DFT results

Pb3Cd2Se5 (lead cadmium selenide) [R-3m] by HSE06 → volume per atom 26.6 Å³ per atom
PtV2Te6 (platinum vanadium telluride) [C2/m] by rev-vdW-DF2 → volume per atom 24.7 Å³ per atom
AuAgCl5 (gold silver chloride) [C2/m] by SevenNet-0 (machine-learned potential) (remark: doubtful: it relaxed to a cell whose proportions differ from the given one's by over 8%) → volume per atom 31.6 Å³ per atom
CaCrCoC2 (calcium chromium cobalt carbide) [I-4m2], ↑↑↓ by PBEsol → volume per atom 12.0 Å³ per atom
CaCoF5 (calcium cobalt fluoride) [C2/m], under biaxial strain of -2% in the (001) plane by HSE06 → volume per atom 14.1 Å³ per atom
intermetallic Co7SnAl4 [P-3m1] by r2SCAN (remark: doubtful) → volume per atom 12.4 Å³ per atom
ordered Cd0.5Zn0.5S [P3m1], under biaxial strain of +2% in the (0001) plane by PBEsol → volume per atom 22.5 Å³ per atom
BaSrZr2O6 (barium strontium zirconium oxide) [I-42m] by rigid-ion Morse (force field) → volume per atom 14.5 Å³ per atom
intermetallic RuRhAl4 [Cmmm] by PET-OMat-S (machine-learned potential) → volume per atom 14.2 Å³ per atom
Zr6IrSe2 (zirconium iridium selenide) [P-62m] by PBEsol → volume per atom 19.4 Å³ per atom
MgLaYO4 (magnesium lanthanum yttrium oxide) [Aem2] by r2SCAN → volume per atom 13.0 Å³ per atom
intermetallic Hf7Mo [P4/mmm] by r2SCAN → volume per atom 21.5 Å³ per atom
Pb3MgS4 (lead magnesium sulfide) [P4/mmm] by HSE06 → volume per atom 24.8 Å³ per atom
intermetallic LaAu3Al2 [P6/mmm] by HSE06 → volume per atom 20.1 Å³ per atom
OF2 [Pnma] by rev-vdW-DF2 → volume per atom 13.9 Å³ per atom
Fe6PbSi (iron lead silicide) [R-3m] by WC → volume per atom 12.3 Å³ per atom
intermetallic Mn3CoSn4 [P4/mmm] by SOGGA → volume per atom 16.3 Å³ per atom
Ag9Al5Zn [R3] by PBEsol → volume per atom 17.5 Å³ per atom
VS2 (vanadium sulfide) [Fmm2] by rev-vdW-DF2 → volume per atom 17.1 Å³ per atom
Co2PtAl4 [R3m], R3m order with 75% unlike pairs by PET-OMat-S (machine-learned potential) → volume per atom 13.9 Å³ per atom
intermetallic Fe2Co2Al [R-3m] by PBEsol → volume per atom 11.1 Å³ per atom
NiSbSn [R-3m], -1.5% biaxial strain in the (0001) plane by r2SCAN → volume per atom 20.8 Å³ per atom
La2YBiO4Te2 [Amm2] by MS-PBEl → volume per atom 21.3 Å³ per atom
Ag2CoSiTe4 [I-4] by PET-OMat-S (machine-learned potential) (remark: not the ground state) → volume per atom 29.7 Å³ per atom